Simulation summary

Within r²SCAN-D4//ωB97X-D3(BJ), the gas-phase ion-pair formation e⁻ + La(vinyl)Cl2 → LaCl2⁺ + C2H3⁻ + e⁻ (remark: not checked against measurements) is found to have a minimum energy thermochemically required for the reaction at 0 K of 8.67 eV.
Within PBE0-D3(BJ)//ωB97X-D3(BJ), the gas-phase dissociative ionization e⁻ + HfF3Cl → HfF2Cl⁺ + F + 2 e⁻ (remark: not checked against measurements) is found to have a minimum energy thermochemically required for the reaction at 0 K of 14.70 eV.
Within B2GP-PLYP-D3(BJ)//ωB97X-D3(BJ), the gas-phase dissociative ionization e⁻ + InCl2(NHtBu) → InCl(NHtBu) + Cl⁺ + 2 e⁻ (remark: not checked against measurements) is found to have a minimum energy thermochemically required for the reaction at 0 K of 16.68 eV.
Within B2GP-PLYP-D3(BJ)//ωB97X-D3(BJ), the BCl2⁻ + NCO channel of dissociative attachment to BCl2(NCO) in the gas phase (remark: not checked against measurements) is found to have a minimum energy thermochemically required for the reaction at 0 K of 4.53 eV.
dissociative electron capture by gaseous CdF2 to give CdF⁻ and atomic fluorine was studied in ωB97M-V//ωB97X-D3(BJ) (remark: not checked against measurements), where its minimum energy thermochemically required for the reaction at 0 K equals 2.38 eV.
Within CCSD(T)//ωB97X-D3(BJ), the LaCl3⁻ + C2H4 channel of dissociative attachment to LaCl3(C2H4) in the gas phase (remark: not checked against measurements) is found to have a minimum energy thermochemically required for the reaction at 0 K of -0.82 eV.
Within B2GP-PLYP-D3(BJ)//ωB97X-D3(BJ), the gas-phase dissociative electron attachment e⁻ + SnH(NMe2) → Sn(NMe2) + H⁻ (remark: not checked against measurements) is found to have a minimum energy thermochemically required for the reaction at 0 K of 2.12 eV.
the gas-phase dissociative ionization e⁻ + SiCl2(NMe2) → SiCl2⁺ + NMe2 + 2 e⁻ was studied in ωB97M-V//ωB97X-D3(BJ) (remark: not checked against measurements), where its minimum energy thermochemically required for the reaction at 0 K equals 11.74 eV.
the gas-phase ion-pair formation e⁻ + HfCp2 → HfCp⁺ + Cp⁻ + e⁻ was studied in B2GP-PLYP-D3(BJ)//ωB97X-D3(BJ) (remark: not checked against measurements; a ground state's spin is unsure), where its minimum energy thermochemically required for the reaction at 0 K equals 8.87 eV.
the polar dissociation of gaseous ZnCl(OCH2CF3) under electron impact (negative ion: ZnCl⁻, positive ion: rearranged OCH2CF3⁺) was studied in ωB97M-V//ωB97X-D3(BJ) (remark: not checked against measurements), where its minimum energy thermochemically required for the reaction at 0 K equals 9.35 eV.
the gas-phase dissociative ionization e⁻ + BH3(thf) → BH3 + THF⁺ + 2 e⁻ (thf: tetrahydrofuran) was studied in ωB97M-V//ωB97X-D3(BJ) (remark: not checked against measurements), where its minimum energy thermochemically required for the reaction at 0 K equals 10.09 eV.
Within ωB97M-V//ωB97X-D3(BJ), the gas-phase dissociative ionization e⁻ + TiF2Cl2 → TiF2Cl + Cl⁺ + 2 e⁻ (remark: not checked against measurements) is found to have a minimum energy thermochemically required for the reaction at 0 K of 16.75 eV.
the gas-phase ion-pair formation e⁻ + AlCl2(PH3) → AlCl(PH3)⁺ + Cl⁻ + e⁻ was studied in PBE0-D3(BJ)//ωB97X-D3(BJ) (remark: not checked against measurements), where its minimum energy thermochemically required for the reaction at 0 K equals 7.46 eV.
the gas-phase dissociative electron attachment e⁻ + CFCl2Br → CCl2Br + F⁻ was studied in r²SCAN-D4//ωB97X-D3(BJ) (remark: not checked against measurements), where its minimum energy thermochemically required for the reaction at 0 K equals 1.05 eV.
the gas-phase ion-pair formation e⁻ + Hf(MeCp)2Me → Hf(MeCp)Me⁺ + MeCp⁻ + e⁻ was studied in B2GP-PLYP-D3(BJ)//ωB97X-D3(BJ) (remark: not checked against measurements), where its minimum energy thermochemically required for the reaction at 0 K equals 9.11 eV.
dissociative electron capture by gaseous SbH2Br to give SbHBr⁻ and atomic hydrogen was studied in PBE0-D3(BJ)//ωB97X-D3(BJ) (remark: not checked against measurements), where its minimum energy thermochemically required for the reaction at 0 K equals 0.95 eV.
the gas-phase dissociative ionization e⁻ + GaCl2Br → GaClBr + Cl⁺ + 2 e⁻ was studied in PBE0-D3(BJ)//ωB97X-D3(BJ) (remark: not checked against measurements), where its minimum energy thermochemically required for the reaction at 0 K equals 16.99 eV.
Within CCSD(T)//ωB97X-D3(BJ), the gas-phase ion-pair dissociation e⁻ + GeOBr → GeO⁺ + Br⁻ + e⁻ (remark: not checked against measurements) is found to have a minimum energy thermochemically required for the reaction at 0 K of 8.53 eV.
dissociative electron ionisation of an isolated W(CO)3(PH3) molecule into W(CO)2(PH3)⁺, neutral CO and 2 outgoing electrons was studied in r²SCAN-D4//ωB97X-D3(BJ) (remark: not checked against measurements; a ground state's spin is unsure), where its minimum energy thermochemically required for the reaction at 0 K equals 9.81 eV.
Within PBE0-D3(BJ)//ωB97X-D3(BJ), the HfCl2I + Cl⁻ channel of DEA to gaseous HfCl3I (remark: not checked against measurements) is found to have a minimum energy thermochemically required for the reaction at 0 K of 1.66 eV.
the gas-phase dissociative electron attachment e⁻ + TiCp(OMe)3 → TiCp(OMe)2⁻ + OCH3 was studied in B2GP-PLYP-D3(BJ)//ωB97X-D3(BJ) (remark: not checked against measurements; a ground state's spin is unsure), where its minimum energy thermochemically required for the reaction at 0 K equals 3.91 eV.
Within CCSD(T)//ωB97X-D3(BJ), the gas-phase dissociative electron attachment e⁻ + In(allyl) → In + allyl⁻ (remark: not checked against measurements; a structure keeps a stray imaginary mode) is found to have a minimum energy thermochemically required for the reaction at 0 K of 1.44 eV.
the gas-phase dissociative electron attachment e⁻ + Ti(C5Me5)(OMe)2 → Ti(C5Me5)(OMe)⁻ + OCH3 was studied in ωB97M-V//ωB97X-D3(BJ) (remark: not checked against measurements; a ground state's spin is unsure), where its minimum energy thermochemically required for the reaction at 0 K equals 4.32 eV.
the gas-phase dissociative electron attachment e⁻ + HfCp(NH2) → Hf(NH2) + Cp⁻ was studied in B2GP-PLYP-D3(BJ)//ωB97X-D3(BJ) (remark: not checked against measurements), where its minimum energy thermochemically required for the reaction at 0 K equals 2.58 eV.